First-principles data

atomic H adsorbed on Ru(0001) precovered with 7.5 H per nm², 1.59 nm² cell | optB88-vdW//rev-vdW-DF2 (remark: the same calculation in rev-vdW-DF2 missed its lab check on clean surfaces; the clean surface's cell may differ in width) | E_ads − E_ads(clean surface), positive if weaker: 0.05 eV
MoO₂Cl adsorbed on the Mo(110) surface precovered with 8.0 × 10^14 O atoms/cm², 1.12 nm² cell | rev-vdW-DF2 (remark: this method missed its lab check on clean surfaces; the layer rearranges into a higher form than its reference, and a lower one may exist; an adsorbed state may be short-lived) | E_ads − E_ads(clean surface), positive if weaker: 1.28 eV
Cp adsorbed on Al/Ni-terminated NiAl(110) precovered with 6.4 Al(CH3) per nm², 0.94 nm² cell | RPBE//rev-vdW-DF2 (remark: the same calculation in rev-vdW-DF2 missed its lab check on clean surfaces; it binds differently on the clean surface) | E_ads − E_ads(clean surface), positive if weaker: 0.83 eV
SiH2I adsorbed on Ni/Si-terminated NiSi(111) precovered with 1.9 (Cp) per nm², 1.54 nm² cell | optB88-vdW//rev-vdW-DF2 (remark: the same calculation in rev-vdW-DF2 missed its lab check on clean surfaces; the clean surface's cell may differ in width) | E_ads − E_ads(clean surface), positive if weaker: -0.10 eV
HCO adsorbed on the Rh(111) surface precovered with 6.0 × 10^14 CO/cm², 1.01 nm² cell | RPBE//rev-vdW-DF2 (remark: the same calculation in rev-vdW-DF2 missed its lab check on clean surfaces; an adsorbed state may be short-lived) | E_ads − E_ads(clean surface), positive if weaker: 0.10 eV
O₂ adsorbed on the MeCp-precovered Ir(111) surface (1.2 MeCp/nm²), 1.61 nm² cell | RPBE//rev-vdW-DF2 (remark: the same calculation in rev-vdW-DF2 missed its lab check on clean surfaces; the clean surface's cell may differ in width) | E_ads − E_ads(clean surface), positive if weaker: -0.06 eV